Calculated properties

Formula & Symmetry & Method & Unscreened Drude ħω_p [eV] & Lowest of the three principal unscreened plasma energies [eV] & Lowest plasmon energy [eV] & Plasmonic FOM (−Re ε/Im ε) at 633 nm & Solar absorptance of an opaque sample [%] & Visible transmittance T$_{vis}$ at a film thickness of 10 nm [%] \\
\hline
Ag1 Au2 Mg3 Sc2 & #115 & r2SCAN & 4.32 & 4.13 & 11.81 & 0.35 & 41 & 40 \\